Computed values

Task: estimate the r2SCAN with HSE06 band edges result for Li_Zn in Zn2SiO4 phase III (remark: further charges may be stable).
Answer: emission width at 300 K (electron capture at charge 0) 0.76 eV